DFT results

Al₃ScN₄ [Cm] / r²SCAN / vibrational frequency with the highest IR intensity 574 cm-1 / IR intensity of the most intense mode 2390 km/mol / sum of IR intensities 9229 km/mol / highest LO frequency of the IR-active modes 869 cm-1
InBiTeO₆ [P3̄1c], at T = 300 K / r²SCAN / median MFP of heat-carrying phonons 23 nm / κ-weighted median phonon speed 2.2 km s⁻¹ / median lifetime of the phonons responsible for heat conduction 10 ps
LaAuO2 [P63/mmc] / r²SCAN / mean on-site interatomic force constant (IFC) for La 169 N/m / mean on-site interatomic force constant (IFC) for Au 188 N/m / mean on-site interatomic force constant (IFC) for O 167 N/m
TaGa3 [I4/mmm] / HSE06 + spin-orbit coupling / Seebeck coefficient at zero doping and T = 300 K -10 μV/K / Seebeck coefficient at zero doping and T = 600 K -14 μV/K / Seebeck coefficient at zero doping and T = 900 K -17 μV/K
ordered Ga₀.₅Al₀.₅Te [P6̄m2] / r2SCAN+rVV10 and r2SCAN / Fröhlich coupling constant α for electrons 0.284 / electron-polaron binding energy Eb 8.4 meV / m*_pol (electron) 0.42 m_e / hole Fröhlich coupling constant 0.311 / polaron binding energy Ep (holes) 9.2 meV / m_pol (holes) 0.34 m_e
PbTe₂ [Pnnm] / r2SCAN+rVV10 (remark: has imaginary modes) / largest imaginary phonon frequency -23 cm-1 / maximum phonon frequency 184 cm-1
CoS [C2/m], at T = 300 K / r2SCAN+rVV10 / intragrain lattice thermal conductivity along a for a grain size of 100 nm 6.2 W/m-K / lattice thermal conductivity along the b axis within a single 100 nm grain 9.1 W/m-K / lattice thermal conductivity along the c axis within a single 100 nm grain 1.6 W/m-K
IrPdBaO₆ [P312] / HSE / ε∞ 6.49 / refr. index 2.55 / optical birefringence 0.862 / sub-bandgap reflectance 0.190 / electronic polarisability 21.1 Å³ per formula unit
beta-ZrSi / r²SCAN / plasma frequency 3.7 eV / rms electron speed at EF 0.61 ×10⁶ m/s / total density of states at EF (spin up + spin down) 0.24 per eV per atom / electron–phonon coupling constant λ 0.17 / transport e-ph coupling strength (λtr) 0.17 / median phonon energy weighted by α_tr²F(ω)/ω 23 meV
Sr3AlAs3 [Cmce] / HSE06 + spin-orbit coupling / S (undoped, τ ∝ 1/DOS, 900 K) -746 μV/K
C15 Pt₂Pr / r2SCAN + spin-orbit coupling (remark: The undoped crystal's own electrons and holes change the coefficient by 10 μV/K or more up to 10²¹ per cm³ at 300 K, up to 10²¹ at 600 K and up to 10²¹ at 900 K, and the second set's often at heavier doping and lower temperature too. Those values hang on the overlap, and on giving electrons and holes the same relaxation time) / Seebeck coefficient at zero doping and T = 300 K 20 μV/K / Seebeck coefficient at zero doping and T = 600 K 33 μV/K / Seebeck coefficient at zero doping and T = 900 K 37 μV/K
SbO₅As [P2₁2₁2₁] / r²SCAN / maximum phonon frequency 959 cm-1 / highest LO phonon frequency at Γ 959 cm-1 / average phonon frequency 427 cm-1 / Debye temperature θD from the average phonon frequency 818 K / maximum phonon gap 155 cm-1 / zero-point vibrational energy (ZPVE) 79.3 meV/atom